Simulation summary

otherwise unpassivated Si(001)-2×1 surface, band of the bend of SiH bonded to three Si (2 modes per cell) at the reacting site after the step SiH2* → SiH* + H* (bridging neighbouring atoms of two dimers in one row (Si and Ge)), 2.4 nm² cell by rev-vdW-DF2 (remark: not checked against measurements; the product may have lower forms) → IR band intensity per simulation cell (electric field along the surface normal) 0.1 km/mol
hydroxylated α-cristobalite SiO₂(101) (single silanols, 4.9 OH/nm²), band of the Si-O stretch of OH bonded to Si (mixed with the motion of the slab's own bonds; one mode per cell) at the reacting site after the step O-H* + Hf(OMe)4 → O-Hf(OMe)3* + MeOH, 1.6 nm² cell by PBEsol (remark: not checked against measurements; the product may have lower forms) → IR band intensity per simulation cell (electric field along the surface normal) 71 km/mol